the reactant complex of the gas-phase protolysis SiCl3OH + H2O → SiCl2(OH)2 + HCl, singlet; ωB97X-D3(BJ); r_H–Cl (bond formed during the reaction): 3.21 Å; H–Cl Mayer BO (bond made in the reaction): 0.00
prereaction complex for gas-phase formation of Rh(CH3S)Cl2 and HCl from RhCl3 and CH3SH by protonolysis, spin singlet; ωB97X-D3(BJ); r_H–Cl (bond formed during the reaction): 2.92 Å; H–Cl Mayer BO (bond made in the reaction): 0.00
the gas-phase addition Mo((CH3)3CN)2(N(CH3)2)2 + HCl → Mo((CH3)3CNH)((CH3)3CN)(N(CH3)2)2Cl; ωB97X-D3(BJ); internuclear distance R(H-Cl) of the ruptured bond in the reaction product: 2.36 Å; BO_Mayer(H–Cl) of the broken bond in the product: 0.00; Mo-Cl distance in the product (new bond): 2.53 Å; Mo–Cl Mayer bond order in the product (new bond): 0.87; H-N distance in the product (new bond): 1.01 Å; H–N Mayer bond order in the product (new bond): 0.92
the reactant complex of the gas-phase protolysis IrCl3 + (CH3)3CNH2 → Ir((CH3)3CNH)Cl2 + HCl, triplet; ωB97X-D3(BJ); r_H–Cl (bond formed during the reaction): 2.70 Å; H–Cl Mayer BO (bond made in the reaction): 0.03
transition state for conversion of GeCl4 and CH3CH2OH into GeCl3OCH2CH3 and HCl by homogeneous vapor-phase protonolysis, on the singlet surface; ωB97X-D3(BJ); forming H–Cl bond length: 1.61 Å; forming-bond H-Cl Mayer BO: 0.46
reactant complex of the gas-phase protolysis Ti(N(CH3)2)2Cl2 + HCOOH → Ti(N(CH3)2)2(HCOO)Cl + HCl, spin singlet; ωB97X-D3(BJ); r_H–Cl (bond formed during the reaction): 2.10 Å; H–Cl Mayer BO (bond made in the reaction): 0.15
transition state of the gas-phase protolysis CrO2Cl2 + (CH3)3CNH2 → CrO2((CH3)3CNH)Cl + HCl, on the singlet surface; ωB97X-D3(BJ); forming H–Cl bond length: 1.63 Å; forming-bond H-Cl Mayer BO: 0.53
the transition state of the gas-phase protolysis WH2(O)Cl2 + H2 → WH3(O)Cl + HCl, singlet path; ωB97X-V; forming H–Cl bond length: 1.50 Å; forming-bond H-Cl Mayer BO: 0.51
prereaction complex for gas-phase formation of Ru(NH2NH)Cl3 and HCl from RuCl4 and N2H4 by protonolysis, spin singlet; ωB97X-D3(BJ); r_H–Cl (bond formed during the reaction): 2.61 Å; H–Cl Mayer BO (bond made in the reaction): 0.03
transition state for conversion of MoO2(OH)Cl and H2O into MoO2(OH)2 and HCl by homogeneous vapor-phase protonolysis, on the singlet surface; ωB97X-D3(BJ); forming H–Cl bond length: 1.50 Å; forming-bond H-Cl Mayer BO: 0.57
prereaction complex for gas-phase formation of MoO(CH3CH2O)Cl3 and HCl from MoOCl4 and CH3CH2OH by protonolysis, spin singlet; ωB97X-D3(BJ); r_H–Cl (bond formed during the reaction): 2.65 Å; H–Cl Mayer BO (bond made in the reaction): 0.00